Simulation summary

At the r²SCAN with HSE06's shift level, amorphous Sn₀.₆₆Zn₀.₁₈Ge₀.₁₆O₁.₈₂ (remark: a learned potential made the glass) shows a refractive index at 633 nm of 2.028.
At the r2SCAN level, amorphous Ge₀.₂₉Sb₀.₁₉Te₀.₅₂ (remark: a learned potential made the glass) shows a static dielectric constant of 36.2.
At the r²SCAN+rVV10 level, amorphous In₀.₅₃Si₀.₂Sn₀.₁₄Ga₀.₁₃O₁.₆₇ (remark: a learned potential made the glass) shows a density of 5.757 g/cm³, a Young's modulus of 97.7 GPa, a mean coordination of the cations of 5.18, a mean bond length of 2.029 Å and a formation energy of -2.05 eV/atom.
At the r²SCAN+rVV10 level, amorphous Si31As12Se57 (remark: a learned potential made the glass) shows a density of 3.451 g/cm³, a Young's modulus of 17.1 GPa, a mean coordination of 2.75, a mean bond length of 2.323 Å and a formation energy of -0.302 eV/atom.
According to r2SCAN, amorphous Hf85Y15 oxide (remark: a learned potential made the glass) has a static dielectric constant of 19.2.
According to r²SCAN with HSE06's shift, amorphous In₀.₅₉Ga₀.₂₃Zn₀.₁₈O₁.₄₁ (remark: a learned potential made the glass) has a refractive index at 633 nm of 2.093.
At the r²SCAN+rVV10 level, amorphous C-H-Si (41 at.% H and 16 at.% Si, balance C, density 1.973 g/cm³) (remark: a learned potential made the glass) shows a Young's modulus of 106 GPa, a mean bond length of 1.775 Å, a formation energy of 0.0897 eV/atom and a pressure of 3.1 GPa.
At the r²SCAN with HSE06's shift level, amorphous silicon aluminum oxynitride (Al/(Si+Al) = 0.33, N/(N+O) = 0.39) (remark: a learned potential made the glass) shows a theoretical Tauc gap of 5.14 eV and a refractive index at 633 nm of 1.757.
At the r²SCAN with HSE06's shift level, amorphous Sb₀.₄₄Te₀.₁₇Se₀.₃₉ (remark: a learned potential made the glass; this method failed a lab check: Tauc gap, between like materials) shows a theoretical Tauc gap of 0.960 eV.
According to r²SCAN with HSE06's shift, amorphous Sb34Ge30Te36 (remark: a learned potential made the glass; this method failed a lab check: Tauc gap, between like materials) has a theoretical Tauc gap of 0.288 eV.
At the r²SCAN with HSE06's shift level, amorphous Ge10Te90 oxide (remark: a learned potential made the glass) shows a theoretical Tauc gap of 3.50 eV and a refractive index at 633 nm of 2.173.
At the r2SCAN level, amorphous aluminum silicon boron oxynitride (Si/(Al+Si+B) = 0.26, B/(Al+Si+B) = 0.14, N/(N+O) = 0.05) (remark: a learned potential made the glass) shows a static dielectric constant of 6.72.